Q: What does optB88-vdW//r²SCAN+rVV10 give for the reaction O-H* + CoCp2 → O-Co(C5H5)* + CpH (CoCp2 = bis(cyclopentadienyl)cobalt) on methylated amorphous SiO2 with 2.8 Si-CH3/nm² and 1.4 OH/nm² (model of SiOCH) (A = 1.45 nm² per cell) (remark: not checked against measurements; one patch of a glass that a learned potential made; the slab may have a lower form)?
A: The reaction energy with the products still adsorbed, referenced to the separated reactants is -0.65 eV and the ΔE_rxn (separated reactants → separated products, surface annealed) is 0.87 eV.

Q: What does r²SCAN+rVV10 give for the reaction Al (second layer) + Si (top layer) → Al (top layer) + Si (second layer) (direct exchange between the top two layers; the two bonded atoms swap places directly, with no adatom or vacancy to help) on clean Si(001)-2×1 with −3.0% in-plane biaxial strain (A = 2.22 nm² per surface cell) (remark: not checked against measurements; the reference surface relaxed to a lower form)?
A: The reaction energy ΔE is -0.40 eV and the reaction energy to the product at the most stable site found is -0.55 eV.

Task: estimate the optB88-vdW//rev-vdW-DF2 result for CCHCH(O)CHCC* + O* -> CCHCH(O)CCC* + OH* on Ru (10-11) (remark: not checked against measurements).
Answer: energy change of the surface reaction, each species adsorbed on its own 1.00 eV

Task: estimate the r²SCAN+rVV10//rev-vdW-DF2 result for the breakup of surface-bound CH3Cl into surface-bound CH3 and Cl fragments on (021)-oriented, Si-terminated C49 TiSi2 (crystal axes chosen so that a < c < b) (remark: not checked against measurements).
Answer: energy change of the surface reaction, each species adsorbed on its own -2.58 eV

Task: estimate the rev-vdW-DF2//r²SCAN+rVV10 result for the reaction Si2H5* + H* → SiH2* + SiH4(g) (elimination from an adsorbed fragment; the group's SiH3 leaves with the other site's H) at two neighbouring rebonded atoms at a step's foot (Si-Si2H5 and Si-H) on otherwise H-saturated Si(001)(2×1) containing rebonded SB steps (A = 4.73 nm² per surface cell) (remark: not checked against measurements).
Answer: reaction energy to the separated products 1.17 eV, surface reaction energy excluding product desorption 0.93 eV and E_des of the gaseous product 0.24 eV

Task: estimate the rev-vdW-DF2 result for the loss of one H atom from adsorbed CNH to the Ni/Si-terminated NiSi(111) surface, leaving CN* and H* (remark: not checked against measurements).
Answer: energy change of the surface reaction, each species adsorbed on its own -0.06 eV

Q: What does rev-vdW-DF2 give for acetylacetonate transfer from adsorbed Al(CH3CH(CH2)CH3)(acac) to the Al/Sc-terminated Al3Sc(111) surface leaving adsorbed Al(CH3CH(CH2)CH3) (acac: acetylacetonate) (remark: this method puts whole depositions too far uphill)?
A: The energy change of the surface reaction, each species adsorbed on its own is 0.13 eV.

Task: estimate the rev-vdW-DF2 result for the reaction H2* + F* → HF* + H* on Si-terminated Mo3Si(110) (remark: not checked against measurements).
Answer: energy change of the surface reaction, each species adsorbed on its own 1.24 eV